formula	symmetry	theory	result
F4LaRb	#62	r²SCAN	avg. on-site spring constant k of Rb 52 N/m; avg. on-site spring constant k of La 225 N/m; avg. on-site spring constant k of F 73 N/m
C8H12S2	#64	r2SCAN+rVV10	avg. on-site spring constant k of C 749 N/m; avg. on-site spring constant k of H 223 N/m; avg. on-site spring constant k of S 260 N/m
ordered CuIn0.5Al0.5Se2	#121	r²SCAN	avg. on-site spring constant k of Cu 60 N/m; avg. on-site spring constant k of In 132 N/m; avg. on-site spring constant k of Al 160 N/m; avg. on-site spring constant k of Se 139 N/m
CrCuHfS4	#74	r²SCAN	avg. on-site spring constant k of Cu 72 N/m; avg. on-site spring constant k of Cr 164 N/m; avg. on-site spring constant k of Hf 172 N/m; avg. on-site spring constant k of S 152 N/m
NdMnSbO	P4/nmm	r²SCAN	avg. on-site spring constant k of Nd 165 N/m; avg. on-site spring constant k of Mn 98 N/m; avg. on-site spring constant k of Sb 116 N/m; avg. on-site spring constant k of O 142 N/m
Mg3NiO4	#221	r2SCAN+U	avg. on-site spring constant k of Mg 188 N/m; avg. on-site spring constant k of Ni 209 N/m; avg. on-site spring constant k of O 194 N/m
OsSbTe	#14	r²SCAN	avg. on-site spring constant k of Os 286 N/m; avg. on-site spring constant k of Sb 185 N/m; avg. on-site spring constant k of Te 228 N/m
NaTm(SO4)2	P21/m	r²SCAN	avg. on-site spring constant k of Na 46 N/m; avg. on-site spring constant k of Tm 240 N/m; avg. on-site spring constant k of S 1269 N/m; avg. on-site spring constant k of O 375 N/m
C4NiSc3	#71	r²SCAN	avg. on-site spring constant k of Sc 211 N/m; avg. on-site spring constant k of Ni 209 N/m; avg. on-site spring constant k of C 253 N/m
thermessaite (AlF3K2O4S)	-	r²SCAN	avg. on-site spring constant k of K 39 N/m; avg. on-site spring constant k of Al 375 N/m; avg. on-site spring constant k of S 1277 N/m; avg. on-site spring constant k of O 380 N/m; avg. on-site spring constant k of F 142 N/m
ordered Sr0.5Ca0.5O	#123	r²SCAN	avg. on-site spring constant k of Sr 161 N/m; avg. on-site spring constant k of Ca 106 N/m; avg. on-site spring constant k of O 102 N/m
La5InS8	I-4	r²SCAN	avg. on-site spring constant k of La 108 N/m; avg. on-site spring constant k of In 34 N/m; avg. on-site spring constant k of S 81 N/m
BeH4Li2	#14	r²SCAN	avg. on-site spring constant k of Li 43 N/m; avg. on-site spring constant k of Be 240 N/m; avg. on-site spring constant k of H 83 N/m
MgZnS2	Cm	r²SCAN	avg. on-site spring constant k of Mg 118 N/m; avg. on-site spring constant k of Zn 106 N/m; avg. on-site spring constant k of S 140 N/m
YCu2InO4	P-3m1	r²SCAN	avg. on-site spring constant k of Y 254 N/m; avg. on-site spring constant k of Cu 178 N/m; avg. on-site spring constant k of In 219 N/m; avg. on-site spring constant k of O 204 N/m
PdSe2	#14	r2SCAN+rVV10	avg. on-site spring constant k of Pd 170 N/m; avg. on-site spring constant k of Se 153 N/m
AsCoFe	#189	r²SCAN	avg. on-site spring constant k of Fe 95 N/m; avg. on-site spring constant k of Co 169 N/m; avg. on-site spring constant k of As 211 N/m
CrGa4	Im-3m	r²SCAN	avg. on-site spring constant k of Cr 326 N/m; avg. on-site spring constant k of Ga 119 N/m
Ge2Ni2Y	#139	r²SCAN	avg. on-site spring constant k of Y 94 N/m; avg. on-site spring constant k of Ni 119 N/m; avg. on-site spring constant k of Ge 170 N/m
Cd2ZnSe3	Imm2	r2SCAN+rVV10	avg. on-site spring constant k of Cd 92 N/m; avg. on-site spring constant k of Zn 94 N/m; avg. on-site spring constant k of Se 126 N/m
BaCuF8Sr2	#2	r²SCAN	avg. on-site spring constant k of Ba 136 N/m; avg. on-site spring constant k of Sr 126 N/m; avg. on-site spring constant k of Cu 242 N/m; avg. on-site spring constant k of F 83 N/m
BrHOPb	#62	r²SCAN	avg. on-site spring constant k of Pb 87 N/m; avg. on-site spring constant k of O 341 N/m; avg. on-site spring constant k of H 276 N/m; avg. on-site spring constant k of Br 31 N/m
ThGeO4	I41/a	r²SCAN	avg. on-site spring constant k of Th 286 N/m; avg. on-site spring constant k of Ge 527 N/m; avg. on-site spring constant k of O 219 N/m
Al2O12P3Rb3	#36	r²SCAN	avg. on-site spring constant k of Rb 35 N/m; avg. on-site spring constant k of Al 474 N/m; avg. on-site spring constant k of P 1049 N/m; avg. on-site spring constant k of O 369 N/m